Cd3CaO4 in P4/mmm, Sb_Cd center (site 2 of 2), doped with 16.7% antimony | DFT (LDA) | density of states within about 0.4 eV of the Fermi energy: 0.109 states/eV per atom